Calculated properties

- AlAs, oxygen replacing arsenic (OAs), defect charge -1, O relaxes away from the ideal site: HSE06 (partly with r²SCAN force constants) + T-matrix (remark: not checked against measurements; the defect's scattering is probably a little low; a charged defect's resonance can depend on the cell's size) f_res,min from the phonon scattering phase shifts, sharp or broad resonance 4.5 THz
- distorted cubic TaN(100) without adsorbates, C atom (bonded to H and 2 C; C-C 1.37 to 1.46 Å) of intact adsorbed Pt(MeCp)Me3, at a coverage of 0.65/nm²: PBEsol ΔSCF on r²SCAN+rVV10 geometries (remark: its lab check passed, but had no case like this; the thin slab distorts; the surface is metastable, as it has a lower form; partly dissociated, with a bond stretched by over 18%; the slab is probably too thin, so it may be 0.4 eV off) E_B(C 1s) (E_F = 0, calibrated to one experimental line) 284.32 eV
- a-InGaZnO₄ surface at a coverage of 6.9 OH/nm², band of the bend of OH bonded to Ga (mixed with the Mo-O stretch of OH bonded to Mo; one mode per cell) at the reacting site after the step O-MoO2Cl* + H2O → O-MoO2(OH)* + HCl (earlier: MoO2Cl2 binds at O-H and loses Cl as HCl), computational cell 1.2 nm² in area: r²SCAN+rVV10 (remark: such values missed their lab check in r2SCAN+rVV10; one small patch, and a learned potential made the glass; the product may have lower forms) harmonic vibrational frequency 852 1/cm
- the reaction Cu(CH3NC(CH3)NCH2)* → Cu* + CH3NC(CH3)NCH2* on Cu(111): rev-vdW-DF2 (remark: this method puts whole depositions too far uphill) reaction energy with each species adsorbed separately 0.10 eV
- pristine C54 TiSi₂(001), N atom (bonded to 2 C and Zr) of intact adsorbed Zr(NMe2)4, at a coverage of 0.64/nm²: r²SCAN on r²SCAN+rVV10 geometries (remark: the thin slab distorts; the surface is metastable, as it has a lower form; a bond of the surface opens; the hole is probably overscreened in this small cell; a charge-transfer final state, so the main line may lie higher) N Bader charge (core-hole state, incl. hole charge) -1.19 e, core-hole-induced increase in the adsorbate's Bader electron count (overestimates CT) 0.69
- amorphous ternary oxide containing gallium and zinc in a mole ratio of 1 to 2, O atom (bonded to 2 Ga and 1 Zn at 1.80 to 1.96 Å), no defects, quench #7: DFT-r2SCAN (remark: such values missed their lab check; a learned potential made the glass) ¹⁷O QCC (C_Q) 5.36 MHz, quadrupolar asymmetry parameter η_Q 0.64
- β-Si₃N₄(0001) passivated by 6.0 NH₂ and 6.0 NH per nm², etch step (*N)2(*NH)SiF + HF(g) + H2O(g) → (*N)2SiF2···*NH2 + H2O(g) (HF adding across the Si-N back bond (to *NH), with H2O as the proton's relay), periodic surface cell, 1.50 nm² in area: RPBE//r²SCAN+rVV10 (remark: not checked against measurements) joint adsorption energy of both molecules prior to reaction, with negative values for bound states -0.60 eV, ΔE_r from isolated reactants to desorbed products 0.68 eV, ΔE_rxn (separated reactants → adsorbed products, before desorption) 0.49 eV, energy to desorb the gaseous product 0.20 eV
- interfacial N dangling bond backed by three Ga, with H added, in HfO₂/GaN(0001), HfO₂/GaN interface 2, nitrogen-polar (0001̄) orientation of the GaN, 1.3 Å into the GaN: HISS (remark: one site in one model; shallow levels aren't counted; a lower structure may be missing) sole stable charge state within the GaN band gap 0.00 e
- breaking of the Ge-O bond in a cluster model of GeO₂, GeF₃-OGe(OH)₃, by aqueous H₂O₂ along a pathway that preserves the latter's O-O bond, 3 additional explicit H₂O, etchant at 1 mol L⁻¹, associative reaction path: LC-ωPBE-D3(BJ)/SMD//B3LYP-D4 (remark: this method missed its lab check) largest free energy barrier at 25 °C measured from the reactants or any preceding on- or off-pathway minimum 45.2 kJ mol⁻¹, decadic logarithm of the Eyring–Polanyi rate per bond in s⁻¹ at 25 °C with etchant at 1 mol dm⁻³ 4.9
- reaction Ni(iPr-amd)2* → Ni(iPr-amd)* + iPr-amd* on Al/Ni-terminated NiAl(110) precovered with 4.9 C2H5 per nm², 1.64 nm² cell, iPr-amd: N,N'-diisopropylacetamidinate: harmonic transition-state theory on rev-vdW-DF2 (remark: this method missed its lab check on clean surfaces' barriers; the barrier may be too high, as the path starts above the reactants' lowest state; may be too fast, as any rise to the separated fragments isn't counted) log10(k_f/s⁻¹) at 200 °C -20.1, log10(k_f/s⁻¹) at 300 °C -14.4, log10(k_f/s⁻¹) at 400 °C -10.3, log₁₀ of the reaction probability per gas-surface collision at 300 °C, without blocking by the layer -25.9
- amorphous ternary oxide containing indium and zinc in a mole ratio of 1 to 1, In atom (bonded to 6 O; 2.66 Å from the defect) at interstitial H (charge +1; as a hydroxyl; nearest metals In at 2.6 Å, Zn at 2.6 Å, In at 2.6 Å, In at 2.7 Å and In at 3.2 Å): HSE06 on r²SCAN geometries (remark: such values missed their lab check, which had only other elements; a learned potential made the glass) ¹¹⁵In NQCC (C_Q) -166 MHz
- AlN, complex of magnesium replacing aluminum and a vacant aluminum site (MgAl–VAl), charge -1, spin 3/2, about Cs symmetry, nucleus: Al with 4 N at 1.83 to 1.90 Å, 3.88 Å from the atom with the most spin, mean of 2 alike: DFT-HSE06 (remark: the isotropic part lacks core polarization) isotropic hyperfine parameter a for ²⁷Al -7.48 MHz, b(²⁷Al) = (A_∥ − A_iso)/2 0.41 MHz
- vacuum-separated HfO₂ (101) slab containing 8 cation planes and constructed from the non-centrosymmetric orthorhombic structure (space group Pca2_1), P_s along c, 2 × (F⁻ adsorbed on the + face, F replacing O on the − face) per cell of area 36 Å²: LDA on r²SCAN+rVV10 geometries (remark: not checked against measurements; includes the effect of the field from its faces' net charge; the bare film is only metastable; it may have no barrier to the lower form; only metastable) reaction energy per pair of surface charges added to the bare film, consuming HF and releasing H₂O (negative = favorable) -2.959 eV
- InGaAs₂, Ga primary knock-on atom (PKA), CuAu-ordered zinc blende, PKA bonded to 4 As, 144-atom supercell, 0 K, recoil ≈3° off [001], 55° from the nearest bond direction, impact parameter 1.9 Å to the As atom 4.6 Å ahead: r²SCAN molecular dynamics peak kinetic energy of the most energetic secondary recoil for a primary recoil of 6.91 eV 0.6 eV, peak kinetic energy of the most energetic secondary recoil for a primary recoil of 8.29 eV 0.6 eV, peak kinetic energy of the most energetic secondary recoil for a primary recoil of 9.95 eV 0.7 eV, peak kinetic energy of the most energetic secondary recoil for a primary recoil of 11.9 eV 1.2 eV, peak kinetic energy of the most energetic secondary recoil for a primary recoil of 13.1 eV 1.9 eV, peak kinetic energy of the most energetic secondary recoil for a primary recoil of 14.3 eV 2.8 eV
- GaAs, platinum replacing gallium (PtGa), lowest-energy structure taken separately for each charge: DFT-HSE06 (remark: the spin is unsure) (0/-1) charge transition level above the VBM at -1.5% hydrostatic volume change 0.703 eV, (0/-1) charge transition level above the VBM at +1.5% hydrostatic volume change 0.705 eV, thermodynamic transition level 0/-1 above the valence band edge for -2% biaxial strain on (001), in the most stable defect orientation 0.539 eV, thermodynamic transition level 0/-1 above the valence band edge for +2% biaxial strain on (001), in the most stable defect orientation 0.493 eV, CTL (0/-1) from the valence band edge at -1% strain, [110] uniaxial loading, most favourable orientation 0.625 eV, CTL (0/-1) from the valence band edge at +1% strain, [110] uniaxial loading, most favourable orientation 0.615 eV
- N dangling bond with three Al back bonds close to the interface of Al₂O₃ on (0001) Al₀.₂₅Ga₀.₇₅N, 1.1 Å into the Al0.25Ga0.75N from interface 2, the N face, (000-1), of Al0.25Ga0.75N against Al2O3, total charge 0, reaction: N-H + H′2 → N-H′ + HH′: r²SCAN+rVV10 (remark: one path at one site in one model; not checked against measurements) activation energy of the forward reaction 1.97 eV, reverse barrier 1.97 eV, ΔE = E_final − E_initial 0.00 eV
- reaction Ni(Me-amd)2* + H* → Ni(Me-amd)* + HMe-amd* on Ni/Si-terminated NiSi(111) precovered with 2.6 H per nm², 1.54 nm² cell, HMe-amd: N,N'-dimethylacetamidine, Me-amd: N,N'-dimethylacetamidinate: harmonic transition-state theory on rev-vdW-DF2 (remark: this method missed its lab check on clean surfaces' barriers; the layer rearranges into a higher form than its reference, and a lower one may exist; may be too fast, as any rise to the separated fragments isn't counted) 200 °C forward rate constant per site at unit coverages, log10(k/s⁻¹) 1.8, 300 °C forward rate constant per site at unit coverages, log10(k/s⁻¹) 3.8, 400 °C forward rate constant per site at unit coverages, log10(k/s⁻¹) 5.2
- interstitial H in non-crystalline In-Si oxide of metal ratio In:Si = 5:1: DD-PBE0 (remark: a learned potential made the glass; leaves out levels buried in the valence band) inter-site standard deviation of the occupied Kohn-Sham eigenvalue of H, charge -1 0.24 eV
- sphalerite-type Al₀.₆₇Sc₀.₃₃N with 2.08% Zn occupancy of the cation sites and 2.08% O occupancy of the anion sites, fully relaxed Al₃₁Sc₁₆ZnN₄₇O supercell, one special quasi-random structure: r²SCAN+rVV10 volume per cation site 23.29 Å^3
- amorphous ternary oxide containing gallium and zinc in a mole ratio of 5 to 1, O atom (bonded to 3 Ga; 3.09 Å from the defect) at an O vacancy with one H 2.2 Å away (charge -1; as H on metal; the missing O was bonded to 2 Ga and 1 Zn; the metals nearest to the vacant site are Ga at 1.6 Å, Ga at 1.7 Å, Zn at 2.4 Å, Ga at 3.0 Å and Ga at 3.1 Å): DFT-r2SCAN (remark: not checked against measurements; a learned potential made the glass; metals trap two of the electrons; without the cell's charged background, about 0.2 eV higher per unit of positive charge; with the core hole its sign may differ) O 1s XPS binding energy shift (initial-state approximation) referenced to the mean of all O sites in the defect-free film 0.24 eV, O 1s BE shift (initial state only, same atom, defective minus pristine) 0.03 eV
- ZnSe, iron interstitial defect (Feᵢ), charge state +1, 3 unpaired electrons, free-carrier scattering neglected, defect concentration 1 × 10²⁰ cm⁻³: r²SCAN + T-matrix and Boltzmann transport (remark: this method missed its lab check on dopants that give free carriers; the defect's scattering is probably a little low; leaves out scattering by the defect's spin or reorientation) mean phonon-defect scattering rate τ⁻¹ at a frequency of 0.5 THz 0.080 ns⁻¹, mean phonon-defect scattering rate τ⁻¹ at a frequency of 1 THz 2.8 ns⁻¹, mean phonon-defect scattering rate τ⁻¹ at a frequency of 1.5 THz 55 ns⁻¹, mean phonon-defect scattering rate τ⁻¹ at a frequency of 2 THz 51 ns⁻¹, mean phonon-defect scattering rate τ⁻¹ at a frequency of 3 THz 54 ns⁻¹
- SiBrCl₂(ads) → SiCl₂(ads) + Br(ads) on clean Si-terminated ZrSi₂(021), axes c < a < b: r²SCAN+rVV10//rev-vdW-DF2 (remark: the same calculation in rev-vdW-DF2 missed its lab check) E_TS − E_IS, with the adsorbed reactant as initial state 0.39 eV
- one Ni adatom on strained Ti(0001) (ε_xx = ε_yy = +1.5%): r²SCAN+rVV10 (remark: not checked against measurements; the adatom is metastable, as it's lower once it enters or rearranges the surface; the saddle is unconfirmed) hopping barrier along the easiest diffusion direction 0.121 eV
- a-SiO₂ with OH coverage of 4.1 nm⁻², I atom (in GeI2; bonded to Ge; one of 2 alike) of the adsorbed product of the step O-H* + O-GeI3* → (O)2GeI2* + HI (earlier: GeI4 binds at O-H and loses I as HI), at a coverage of 0.69/nm²: HSE06 ΔSCF on r²SCAN+rVV10 geometries (remark: not checked against measurements; one small patch, and a learned potential made the glass; the surface is metastable, as it has a lower form; the product may have lower forms) I 3d5/2 core-electron binding energy shift (ΔCEBE) relative to I bound to Ge in an isolated GeI₄ molecule 0.12 eV